Calculated properties

amorphous ternary oxide containing gallium and zinc in a mole ratio of 1 to 1, O vacancy holding one H (charge 0; as H on metal; the missing O was bonded to 1 Ga and 2 Zn; nearest metals Ga at 1.7 Å, Zn at 2.0 Å, Zn at 2.1 Å, Ga at 2.9 Å and Zn at 3.3 Å) / HSE06 hybrid DFT (remark: not checked against measurements; a learned potential made the glass; it may ionize in a larger cell) / excess energy over the mean of the next higher and next lower charge states (positive means never the ground state) 0.50 eV
gaseous HfCl3(OSiH3), name: trichloro(siloxo)hafnium / G0W0@ωB97X-D3(BJ)//ωB97X-D3(BJ) (remark: not checked against measurements) / binding energy of the occupied level numbered 1 from the HOMO, degenerate sets counted once 11.9 eV / binding energy of the occupied level numbered 2 from the HOMO, degenerate sets counted once 12.0 eV / binding energy of the occupied level numbered 3 from the HOMO, degenerate sets counted once 12.5 eV / binding energy of the occupied level numbered 4 from the HOMO, degenerate sets counted once 12.8 eV / binding energy of the occupied level numbered 5 from the HOMO, degenerate sets counted once 13.3 eV / binding energy of the occupied level numbered 6 from the HOMO, degenerate sets counted once 13.8 eV
bare wurtzite ZnO(10-10), surface Zn atom (bonded to 3 O, and to F of the adsorbate; level with the adsorbate-free surface's top heavy atom; Zn-O 1.89 to 2.02 Å, Zn-adsorbate F 2.07 Å) beside reacted HF (split into F (on Zn) and H (on O)), coverage 0.75 per nm² / r2SCAN ΔSCF on r2SCAN+rVV10 geometries (remark: its lab check passed, but had no case like this; its calibration, in a metal, may not carry over; other products may be lower) / binding energy Eb of the zinc 2p3/2 level with respect to the vacuum level of the surface without adsorbates (calibrated to one measured line) 1026.39 eV
amorphous ternary oxide containing gallium and zinc in a mole ratio of 1 to 2, O atom (neighbours Ga at 1.82 Å (which has 4 O), Ga at 1.89 Å (4 O), Zn at 2.00 Å (4 O)), pristine, quenched model 5, 1 eV broadening, energies calibrated against the measured ZnO peak / r2SCAN with half a core hole (remark: such values missed their lab check; a learned potential made the glass) / O K-edge onset energy (σ = 0.25 Mb) 532.53 eV / center of gravity of the O K-edge absorption from 528 to 548 eV 539.12 eV / energy position of peak 1 of 3 in the O K-edge X-ray absorption near-edge structure 536.2 eV / O K-edge photoabsorption peak location (no. 2 of 3) 540.4 eV / O K-edge absorption peak energy (3rd of 3 peaks) 544.0 eV
gaseous Co(CO)(NO)(NCMe), name: (acetonitrile)(carbonyl)(nitrosyl)cobalt / PBE0-D3(BJ)//ωB97X-D3(BJ) (remark: not checked against measurements) / VDE (rearranged anion) 1.97 eV
CoSi (space group P2_13, No. 198), S bound to the Si vacancy / PBEsol on rescaled r2SCAN geometries (remark: not checked against measurements; the small cell strains the interstitial, raising its energy) / log10 of the vacancy concentration per host atom required to trap 50% of the S at 100 °C -103.0 / log10 of the vacancy concentration per host atom required to trap 50% of the S at 400 °C -57.2 / log10 of the vacancy concentration per host atom required to trap 50% of the S at 800 °C -36.0
sinoite (Si2ON2), Sr_Si, μi = μi(pure element) for every species / HSE06 hybrid DFT (remark: not checked against measurements) / formation energy in the 0 charge state with the Fermi level at the valence band maximum 7.16 eV
amorphous Si3N4 bearing 4.3 NH2 groups and 4.3 NH groups per square nanometer, C atom (in a molecule with no bond to the surface; bonded to 3 H and C; one of 2 alike) of intact adsorbed iPrOH, coverage 0.86 × 10¹⁴ cm⁻² / r2SCAN+rVV10 (remark: one small patch, and a learned potential made the glass; the surface is metastable, as it has a lower form) / r(C-H) 1.09 Å / C-C bond distance 1.52 Å / vertical position with respect to the top non-H surface atom prior to adsorption 1.3 Å